DFT results

Within GAM, the (110) surface plane of intermetallic Nb₅IrRh₄ [P4/mmm] (8.0 Å film) is found to have an E_vac − E_F of 4.16 eV.
The (110) surface of V4WIr5 [P4/mmm] (3.9 Å film) was studied in DFT-HSE06, where its E_vac − E_F equals 4.69 eV.
The (100) surface plane of LaPt₃Sb (lanthanum platinum antimonide) [I4mm] (8.3 Å film) was studied in DFT-PBEsol, where its E_vac − E_F equals 3.89 eV.
The (11-20) surface of TiIrPt [P63/mmc] (8.7 Å film) was studied in HSE03+SOC, where its E_vac − E_F equals 4.93 eV.
A slab model of the (0001) surface of intermetallic Fe₇Ni₂ (about 7 Å thick ({111} on the underlying cubic axes), with Co for the outermost Fe) was studied in optPBE-vdW, where its E_vac − E_F equals 4.48 eV.
A (100) film of Ta4Co5 (about 12 Å thick ({110} on the underlying cubic axes), with Rh for the outermost Co) was studied in DFT-PBEsol, where its E_vac − E_F equals 4.33 eV.
A slab model of the (010) surface of Y₂GeAs (about 11 Å thick (on the ordered crystal's own axes), with Lu for the outermost Y) was studied in DFT-r2SCAN, where its E_vac − E_F equals 4.08 eV.
Within r2SCAN+D3(BJ)-ATM, the (110) surface plane of intermetallic Y₂PdGa [Fm3̄m] (7.4 Å film) is found to have an E_vac − E_F of 3.58 eV.